Computed values

r2SCAN meta-GGA gives WBe₁₂ (#139) an elastic shear modulus of 170 GPa and a Young modulus of 369 GPa.

r2SCAN meta-GGA gives the (1 1 1) surface plane of senarmontite (Sb₂O₃) an energy of adsorption E_ad of H bound to an anion of 1.54 eV.

r2SCAN meta-GGA predicts that Hg₅Se₄S (#160) has a bulk modulus K of 51 GPa.

the study of adsorption in BEEF-vdW (on RPBE's structures) gives FeCo₅Ga₂ (1 0 0) (#123) (slab: large) a standard deviation of the oxygen adsorption energy over the BEEF-vdW ensemble of 0.20 eV.

r2SCAN+rVV10 predicts that RbBS₃ (#14) has an E_f of -0.86 eV/atom.

r2SCAN meta-GGA gives Fe₃Zn (#65) a Wulff shape elongation of 1, a flatness of the equilibrium crystal shape of 1.12, an area fraction of the dominant facet family in the Wulff shape of 23 %, an average surface energy of the equilibrium crystal shape of 2.06 J/m^2, an E_f of a 5 nm nanoparticle of 0.196 eV/atom and a sphericity of the Wulff shape of 0.96.

r2SCAN meta-GGA gives Na₂SeO₃ (#147) (no spin) a theoretical density of 3.45 g/cm3 and a crystal binding energy relative to isolated atoms of 3.76 eV/atom. Measurements on Na2SeO3 (monoclinic, P21/c) find a density of 3.4 g/cm³.

HSE06+D3 gives Sb₄SiSe₇ (#164) a mean atomic volume of 24.3 Å³/atom.

r2SCAN meta-GGA predicts that CeCo₂GeC (#63) has a mean atomic volume of 14.0 Å³/atom.

r2SCAN meta-GGA gives CaHfS3 (Pnma) a theoretical density of 4.78 g/cm3, a ΔE vs. competing phases of 30 meV/atom and a crystal binding energy relative to isolated atoms of 5.50 eV/atom.

r2SCAN meta-GGA gives Sc₅Au₂Sb (#140) a theoretical density of 7.03 g/cm3, a ΔE vs. competing phases of 30 meV/atom, a crystal binding energy relative to isolated atoms of 4.49 eV/atom and a DOS at E_F of 0.89 per eV per atom.

r2SCAN meta-GGA gives Hg (101̄1) (#166) a γ_surf of 0.23 J/m^2.

HSE06 hybrid DFT predicts that ZnSc₂O₄ spinel has a calculated lowest direct bandgap of 4.89 eV, a theoretical density of 4.37 g/cm3 and a ΔE vs. competing phases of 35 meV/atom.

r2SCAN meta-GGA gives Mg₂CdZnS₄ (1 1 0) (#31) a γ_surf of 0.54 J/m^2.

r2SCAN meta-GGA predicts that In₂SnTe (#115) has a theoretical density of 5.40 g/cm3, a ΔE vs. competing phases of 17 meV/atom and a crystal binding energy relative to isolated atoms of 2.81 eV/atom.

HSE06 hybrid DFT predicts that Pt₃S₄ (#166) has a calculated band gap of 0.00 eV.